Simulation summary

Compound; Symmetry; Method; Result
Ba1 Hf1 O8 P2(101) slab; C2/m; DFT (r2SCAN); surface energy 0.7 J/m2
Cd1 Cu2 S3 Se1 Si1; Cm; r2SCAN+rVV10; bulk modulus 81 GPa